Ta2FeOsAl2 (space group Cmcm) by r2SCAN => spin polarisation of the current, negative for the minority spin 0.00 %, lowest plasma frequency of any direction 2.38 eV, highest plasma frequency of any direction 2.45 eV, resistivity times mean free path 21.3 10⁻¹⁶ Ω m², resistivity times mean free path, along the best axis 19.7 10⁻¹⁶ Ω m², resistivity times mean free path, along the worst axis 23.4 10⁻¹⁶ Ω m²
LiTeOF5 (space group P1) by r2SCAN+rVV10 => hole self-trapping energy 1.42 eV, depth of the self-trapped hole's level 2.93 eV
K16B8O21 (space group P1), (-111) surface plane by r2SCAN => surface energy 0.41 J/m²
CdZn3Te4 (space group P-43m), (100) surface by r2SCAN+rVV10 => surface energy 0.50 J/m²
Ta2C (space group Pbcn) by r2SCAN => net magnetic moment 0.00 μB per atom
ScPd5Au4 (space group Cmmm), (010) surface plane by r2SCAN => work function 5.30 eV
Cs2CuBi (space group Cmcm) by r2SCAN (remark: with spin-orbit coupling) => energy above competing phases 92 meV/atom
Ac3Cu4Ge4 (space group Immm), (013) surface plane by r2SCAN => work function 2.94 eV